[LDA (VWN)] ordered Ni3Si0.5Ge0.5 (space group Fm-3m) (remark: doubtful: it includes the strain energy of another functional's geometry): formation energy referenced to the Pm-3m phases of Ni3Si and Ni3Ge = 5.401 meV/atom